Computed values

r2SCAN+rVV10 predicts that Th2OsSi3 [#44] has a crystal density of 9.95 g/cm³, an E_hull (compound itself excluded from the hull) of 59 meV atom⁻¹, an E_coh of 6.70 eV per atom and a DOS at E_F of 0.47 per eV per atom.
Experiment gives MgBr2 (P-3m1) a density of 3.72 g/cm³ (given as specific gravity) and a cohesive energy of 3.12 eV per atom (heats of formation). r2SCAN+rVV10 gives MgBr2 [#72] a crystal density of 3.22 g/cm³, an E_hull (compound itself excluded from the hull) of 126 meV atom⁻¹ and an E_coh of 3.18 eV per atom.
r²SCAN predicts that ZrNb [#221] has a crystal density of 7.37 g/cm³, an E_hull (compound itself excluded from the hull) of 161 meV atom⁻¹, an E_coh of 5.90 eV per atom and a DOS at E_F of 1.37 per eV per atom.
r²SCAN predicts that BaSiN2 [#92] has a crystal density of 5.48 g/cm³ and an E_coh of 5.33 eV per atom.
r²SCAN gives MgPd2Cu [#225] a crystal density of 8.78 g/cm³, an E_hull (compound itself excluded from the hull) of -9 meV atom⁻¹, an E_coh of 3.93 eV per atom and a DOS at E_F of 0.17 per eV per atom.
r2SCAN+rVV10 predicts that ThRh3B2 [#191] has a crystal density of 11.51 g/cm³, an E_hull (compound itself excluded from the hull) of 53 meV atom⁻¹, an E_coh of 6.83 eV per atom and a DOS at E_F of 0.32 per eV per atom.
r²SCAN gives NaTa(BO3)2 [#167] a crystal density of 4.79 g/cm³, an E_hull (compound itself excluded from the hull) of 27 meV atom⁻¹ and an E_coh of 6.57 eV per atom.
optB86b-vdW gives Bi2Ge2S5 [#164] a crystal density of 5.72 g/cm³ and an E_hull (compound itself excluded from the hull) of 41 meV atom⁻¹.
r²SCAN predicts that CsRuHgAs [#59] has a crystal density of 7.05 g/cm³, an E_coh of 2.98 eV per atom and a DOS at E_F of 0.604 per eV per atom.
GGA-PBEsol gives HfCo3B2 [#191] a crystal density of 10.50 g/cm³ and a DOS at E_F of 0.40 per eV per atom.
r²SCAN predicts that Fe3V3AsTe3 [#160] has a crystal density of 6.66 g/cm³, an E_hull (compound itself excluded from the hull) of 270 meV atom⁻¹, an E_coh of 3.92 eV per atom and a DOS at E_F of 0.39 per eV per atom.
r²SCAN gives InGeP [Imm2] a crystal density of 4.84 g/cm³, an E_hull (compound itself excluded from the hull) of 120 meV atom⁻¹, an E_coh of 3.35 eV per atom and a DOS at E_F of 0.16 per eV per atom.
r2SCAN+U predicts that Li3CoMoO5 [#2] has a crystal density of 4.61 g/cm³ and an E_hull (compound itself excluded from the hull) of 36 meV atom⁻¹.
r2SCAN+rVV10 gives NaAuSe [#139] a crystal density of 5.75 g/cm³, an E_hull (compound itself excluded from the hull) of 92 meV atom⁻¹ and an E_coh of 3.15 eV per atom.
r²SCAN gives NiRhIr8 [P4/m] a crystal density of 20.37 g/cm³, an E_hull (compound itself excluded from the hull) of 19 meV atom⁻¹, an E_coh of 6.70 eV per atom and a DOS at E_F of 1.09 per eV per atom.
r²SCAN predicts that IrSn4 [#68] has a crystal density of 9.56 g/cm³, an E_hull (compound itself excluded from the hull) of 31 meV atom⁻¹, an E_coh of 4.18 eV per atom and a DOS at E_F of 0.33 per eV per atom.